First-principles data

Crystal	Symmetry	Functional	Remark	B_0 [GPa]
HfMoCN	R3m	PET-MAD-S 1.6 (machine-learned potential)	-	267
Ni7Fe2	#189	PET-OMat-S (machine-learned potential)	-	193
Co3FeSi2	#12	MACE-MPA-0 (machine-learned potential)	doubtful	215
Pb4CaSrO10	#1	MACE-MPA-0 (machine-learned potential)	-	90